## Au1 Ga4 Se7 (Pmn21), 197Au Mössbauer spectrum
r2SCAN+rVV10 results
Au quadrupole splitting: 3.95 mm/s
principal component of the electric field gradient at the gold site: 34.7 ×10²¹ V/m²
EFG asymmetry parameter η at the Au site: 0.67

## Au1 Ru1 Zn1 (P4/nmm), 197Au Mössbauer spectrum
r2SCAN results
Au quadrupole splitting: 0.92 mm/s
principal component of the electric field gradient at the gold site: 8.72 ×10²¹ V/m²
EFG asymmetry parameter η at the Au site: 0.00

## Ag5 Au1 Mg2 (Pbam), 197Au Mössbauer spectrum
r2SCAN results
Au quadrupole splitting: -0.92 mm/s
principal component of the electric field gradient at the gold site: -8.15 ×10²¹ V/m²
EFG asymmetry parameter η at the Au site: 0.62

## Pd2PtAu2 (C2/m), 197Au Mössbauer spectrum
r2SCAN results
Au quadrupole splitting: -0.56 mm/s
principal component of the electric field gradient at the gold site: -5.23 ×10²¹ V/m²
EFG asymmetry parameter η at the Au site: 0.26